DFT results

amorphous phase of In-Ga-Zn-O with 2:1:1 cation stoichiometry, In atom (bonded to 6 O; 3.15 Å from the defect) at interstitial H (charge -1; as a hydroxyl; nearest metals Zn at 2.1 Å, Zn at 2.3 Å, Ga at 2.3 Å, In at 2.7 Å and In at 3.0 Å) | LAK on r2SCAN geometries (remark: such values missed their lab check, which had only other elements; a learned potential made the glass; it may ionize in a larger cell; metals trap two of the electrons, and in HSE06 such forms are almost never as stable as charge +1) | quadrupole coupling C_Q of ¹¹⁵In -147 MHz
InGaZnO4 in the amorphous phase, In atom (bonded to 6 O; 3.62 Å from the defect) at an O vacancy (charge +2; the missing O was bonded to 2 Ga and 1 Zn; nearest metals Zn at 1.9 Å, Ga at 2.1 Å, Ga at 2.7 Å, In at 3.6 Å and Ga at 3.8 Å) | r²SCAN (remark: such values missed their lab check, which had only other elements; a learned potential made the glass; includes a lasting rearrangement of the glass) | quadrupole coupling C_Q of ¹¹⁵In -312 MHz | field-gradient asymmetry η 0.42
In-Zn-O in the amorphous phase (In:Zn at. ratio 1:1), In atom (bonded to 6 O at 2.05 to 2.41 Å), quenched sample no. 1, free of defects | HSE06 on r2SCAN geometries (remark: such values missed their lab check, which had only other elements; a learned potential made the glass) | quadrupole coupling C_Q of ¹¹⁵In 336 MHz
amorphous phase of In-Ga-Zn-O with 5:1:3 cation stoichiometry, In atom (with a share of the trapped electrons; neighbours O at 2.22, 2.27, 2.29, 2.31 and 2.31 Å; nearest metal Zn at 2.68 Å; 4.77 Å from the defect) at interstitial H (charge -1; as a hydroxyl; nearest metals Zn at 2.4 Å, Zn at 2.4 Å, In at 2.7 Å, In at 2.7 Å and Ga at 2.7 Å) | LAK on r2SCAN geometries (remark: such values missed their lab check, which had only other elements; a learned potential made the glass; it may ionize in a larger cell; metals trap two of the electrons, and in HSE06 such forms are almost never as stable as charge +1) | quadrupole coupling C_Q of ¹¹⁵In 229 MHz | field-gradient asymmetry η 0.81